Computed values

DFT (r2SCAN) predicts that Zn3(BO3)2 [Pnnm] has a density ρ of 4.99 g/cm^3, an E_hull (compound itself excluded from the hull) of 56 meV atom⁻¹ and a cohesive energy E_c of 5.09 eV atom⁻¹.
hybrid DFT (HSE06) gives hexagonal InGaO3 a theoretical energy gap of 3.34 eV. In the lab, InGaO3 (β-Ga2O3 type, C2/m) shows a band gap of 3.3 eV (approximate).